With r2SCAN+rVV10 shifted to the HSE06 gap, we obtain for HfDy$_{3}$Rb$_{3}$Se$_{8}$ [No. 166] (remark: 4f levels left out) a calculated excess of the optical onset over the energy gap of 0.41 eV, an energy at which direct absorption first reaches 10 per micrometre of 3.29 eV, a direct optical absorption coefficient α at λ = 589 nm of 0.00 per μm and an ideal solar conversion efficiency of a 0.5 micron thick PV cell without phonon-assisted absorption of 8.7 %.
Calculations on Rh$_{6}$MgP$_{4}$ [No. 187] with DFT-r2SCAN yield a real part of the dielectric function at 633 nm of 5.7 and an imaginary permittivity ε″ at 633 nm of 19.